Computed values

clean RuAl(110), surface Ru atom (bonded to 6 Al and 4 Ru, and to S and O of the adsorbate; 0.1 Å above the adsorbate-free surface's top heavy atom) beside reacted SOCl2 (split into OS (on Al and Ru) and 2 × Cl (on Al and Ru)), coverage = 1.00/nm2 by RPBE ΔSCF on r2SCAN+rVV10 geometries (remark: its lab check passed, but had no case like this; other products may be lower) -> ΔEB(Ru 3d5/2) relative to the substrate line 0.36 eV